Calculated properties

We ran WC on Al<sub>4</sub>N<sub>2</sub>AsSb (P-4m2) and found that its DOS within ~0.2 eV of E<sub>F</sub> is 0.229 states/eV per atom.